At the r2SCAN meta-GGA level, LiMgAg2Au3 (space group C2, No. 5) shows an average distance from the Li site to its 20 nearest neighbors of 3.406 Å.